Simulation summary

## NiSi (Pnma), I trapped at a vacancy of Ni, I next to 5 Ni and 4 Si, one Si atom moved from its own site to a site of Ni
r2SCAN+rVV10 on rescaled r2SCAN geometries results
remark: not checked against measurements; the lowest interstitial has a host atom off its site, which may take a high barrier to reach; the small cell strains the interstitial, raising its energy
interstitial I–vacancy binding energy without zero-point correction (positive = attractive): 2.27 eV
E_b(I–vacancy) for interstitial I (positive = bound, incl. r²SCAN ZPE): 2.27 eV

## orthorhombic titanium disilicide (TiSi₂) (Fddd), one I atom captured by the Si monovacancy, I coordinated by 5 Ti and 9 Si
r2SCAN results
remark: not checked against measurements; the small cell strains the interstitial, raising its energy
interstitial I–vacancy binding energy without zero-point correction (positive = attractive): 4.66 eV
E_bind(I_i–vacancy) incl. ZPE (attraction positive): 4.65 eV